Formula, Space group, Case, Functional, Remark, Result
trigonal Pd3P2S8, P-3m1, "As substitutional on P (AsP), 1 in 4", SevenNet-l3i5+D3(BJ) (machine-learned potential), -, substitution energy 1.19 eV
Sr2VO4, -, "(001) surface slab, about 13 Å thick", DFT-HSE06, -, net magnetization 0.14 μB per atom
monoclinic W4S3O5, Cm, -, r²SCAN+rVV10, -, calculated energy band gap 1.16 eV
trigonal SnPtSSe3, P3m1, "neutral Sn on the Pt site (SnPt), 24-atom cell", vdW-DF-cx, -, density of states within about 0.4 eV of the Fermi energy 0.148 states/eV per atom
TiWTe8, P422, -, PET-MAD-S 1.6 (machine-learned potential), -, bulk modulus B 28 GPa
trigonal InGaSbAs, P3m1, "(11-20) face, 4.4 Å film", DFT-PBE, -, E_vac − E_CBM 3.64 eV
rhombohedral InP3, R-3m, "As substitutional on P (AsP), 8.33% As", DFT-PBEsol, doubtful, density of states within about 0.4 eV of the Fermi energy 0.143 states/eV per atom
monoclinic SiGeN2O, P2_1, -, RPBE, doubtful: it includes the strain energy of another functional's geometry, E_f -0.86 eV per atom